DFT results

According to transition-state theory on rev-vdW-DF2//r2SCAN+rVV10, the reaction [C4H10O3Si]H* + Hf(NMe2)4 → [C4H10O3Si]Hf(NMe2)3* + HNMe2 (Hf(NMe2)4 = tetrakis(dimethylamido)hafnium) at a full inhibitor layer of butyltrihydroxysilane (bound by Si(nBu)(OH)3 → SiC4H11O3* + ½ H2; 5.1 per nm²), less one molecule per cell, on pristine Ru(0001) (cell footprint 1.57 nm², gas pressure set to 10 Pa) (remark: not checked against measurements; a product has no bond to the surface, and might desorb; the reference layer relaxed to a lower form; with estimated vibrations) has a log10 of net reaction events per site per second at 150 °C, disregarding competing reactions of -11.7, a log10 of net reaction events per site per second at 250 °C, disregarding competing reactions of -10.7 and a log10 of net reaction events per site per second at 350 °C, disregarding competing reactions of -10.1.

According to transition-state theory on r2SCAN+rVV10, the reaction MoO2Cl2 → MoO2Cl2* (between the inhibitors) at a full inhibitor layer of butanethiol (bound by BuSH → C4H9S* + ½ H2; 6.5 per nm²), less one molecule per cell, on bare NiAl(110) (0.92 nm² cell, gas at 10 Pa) (remark: not checked against measurements; from a constrained structure, not a true saddle; the adsorbed precursor is ionized, so this holds only at about one per cell; the reference layer relaxed to a lower form; the top may be a constrained point on the way into the layer; with estimated vibrations) has a log10 of net reaction events per site per second at 250 °C, disregarding competing reactions of -1.6, a log10 of net reaction events per site per second at 400 °C, disregarding competing reactions of -1.3 and a log10 of net reaction events per site per second at 550 °C, disregarding competing reactions of -1.1.

At the transition-state theory on optB88-vdW//r2SCAN+rVV10 level, the reaction AlCl3 → AlCl2* + Cl* at a full inhibitor layer of aniline (bound by aniline → C6H6N* + ½ H2; 2.7 per nm²) on pristine W(110) (cell footprint 1.48 nm², gas pressure set to 10 Pa) (remark: not checked against measurements; the inhibitors move aside, over an unknown barrier; the product can fall back, so it assumes a further step that takes 1 s; with estimated vibrations) shows a log10 of net reaction events per site per second at 150 °C, disregarding competing reactions of -9.8, a log10 of net reaction events per site per second at 250 °C, disregarding competing reactions of -8.0 and a log10 of net reaction events per site per second at 350 °C, disregarding competing reactions of -6.8.

According to transition-state theory on optB88-vdW//r2SCAN+rVV10, the reaction O-[C4H12NSi]* + Hf(NEtMe)4 → O-Hf(NEtMe)3* + [C4H12NSi]NEtMe (Hf(NEtMe)4 = tetrakis(ethylmethylamido)hafnium) at a full inhibitor layer of bis(dimethylamino)dimethylsilane (bound by SiMe2(NMe2)2 + H* → SiC4H12N* + C2H7N; 1.7 per nm²) on amorphous HfO2 with 6.7 OH per nm² (1.19 nm² cell, gas at 10 Pa) (remark: not checked against measurements; a higher saddle may lie on the way; from a constrained structure, not a true saddle; one patch of a glass that a learned potential made; other bonds change too; the true top may be higher; with estimated vibrations) has a log10 of net reaction events per site per second at 150 °C, disregarding competing reactions of -13.4, a log10 of net reaction events per site per second at 250 °C, disregarding competing reactions of -11.9 and a log10 of net reaction events per site per second at 350 °C, disregarding competing reactions of -10.9.

At the transition-state theory on rev-vdW-DF2//r2SCAN+rVV10 level, the reaction [C6H6N]* + HfCl4 → Cl* + [C6H6N]HfCl3* at a full inhibitor layer of aniline (bound by aniline → C6H6N* + ½ H2; 3.7 per nm²) on pristine Cu(110) (cell footprint 1.08 nm², gas pressure set to 10 Pa) (remark: not checked against measurements; the product can fall back, so it assumes a further step that takes 1 s; the top may be a constrained point on the way into the layer; with estimated vibrations) shows a log10 of net reaction events per site per second at 150 °C, disregarding competing reactions of -8.7, a log10 of net reaction events per site per second at 250 °C, disregarding competing reactions of -9.4 and a log10 of net reaction events per site per second at 350 °C, disregarding competing reactions of -9.8.

According to transition-state theory on ωB97M-V//r2SCAN+rVV10, the reaction O-H* + MoO2Cl2 → O-MoO2Cl* + HCl at a full inhibitor layer of (dimethylamino)dimethyl(octyl)silane (bound by SiMe2(nOct)(NMe2) + H* → SiC10H23* + C2H7N; 2.8 per nm²), less one molecule per cell, on amorphous SiO2 surface bearing 4.1 OH groups per nm² (cell footprint 1.45 nm², gas pressure set to 10 Pa) (remark: not checked against measurements; one patch of a glass that a learned potential made; the reference layer relaxed to a lower form; the slab has a lower form; with estimated vibrations) has a log10 of net reaction events per site per second at 250 °C, disregarding competing reactions of -4.5, a log10 of net reaction events per site per second at 400 °C, disregarding competing reactions of -3.8 and a log10 of net reaction events per site per second at 550 °C, disregarding competing reactions of -3.3.

According to transition-state theory on rev-vdW-DF2//r2SCAN+rVV10, the reaction Hacac → acac* + H* (by O-H scission, with the H going to the surface's N; Hacac = acetylacetone (enol)) on uncovered cubic TaN(100) in a distorted form (cell footprint 1.54 nm², gas pressure set to 10 Pa) (remark: this method missed its lab check on sticking probabilities; a lower path may exist; a structure isn't fully relaxed; its electronic state is in doubt; the ideal slab's distortion is peculiar to this cell; the product can fall back, so it assumes a further step that takes 1 s) has a log10 of net reaction events per site per second at 150 °C, disregarding competing reactions of -2.6, a log10 of net reaction events per site per second at 250 °C, disregarding competing reactions of -0.6, a log10 of net reaction events per site per second at 350 °C, disregarding competing reactions of -0.5 and a log10 of net reaction events per site per second at 450 °C, disregarding competing reactions of -0.4.

At the transition-state theory on rev-vdW-DF2//r2SCAN+rVV10 level, the reaction [C7H5O2]* + Ru(tmm)(CO)3 → [C7H5O2]Ru(tmm)(CO)2* + CO (Ru(tmm)(CO)3 = tricarbonyl(trimethylenemethane)ruthenium) at a full inhibitor layer of benzoic acid (bound by PhCOOH → C7H5O2* + ½ H2; 5.6 per nm²) on clean TiN(100) (cell footprint 1.78 nm², gas pressure set to 10 Pa) (remark: not checked against measurements; a structure isn't fully relaxed; from a constrained structure, not a true saddle; its electronic state is in doubt; other bonds change too; the final products' energy is unknown; with estimated vibrations) shows a log10 of net reaction events per site per second at 150 °C, disregarding competing reactions of -188.8, a log10 of net reaction events per site per second at 250 °C, disregarding competing reactions of -153.2 and a log10 of net reaction events per site per second at 350 °C, disregarding competing reactions of -129.0.